With RPBE//r²SCAN+rVV10, we obtain for the reaction O-H* + WCl6 → O-WCl5* + HCl (first ligand exchange) on α-cristobalite SiO2(101) with 4.9 single silanols per nm² (1.63 nm² cell) (remark: not checked against measurements) an adsorption energy before reaction (negative if bound) of 0.29 eV, a reaction energy (from the separated reactants to the separated products) of 0.18 eV, a reaction energy (from the separated reactants to the adsorbed products, before desorption) of 0.32 eV and a desorption energy of the gaseous product of -0.15 eV.